According to ωB97M-V/SMD//B3LYP-D4, the intermediate in the aqueous cleavage of the Ge-F bond of Ge(OH)3-F by F⁻ (3 further explicit waters, etchant at 1 mol/L, associative path; at this point: adduct) has a Ge-F Wiberg bond order (bond to the leaving group) of 0.49, an intrinsic atomic orbital charge on the central Ge of 1.80 e and an intrinsic atomic orbital charge on the leaving F of -0.65 e.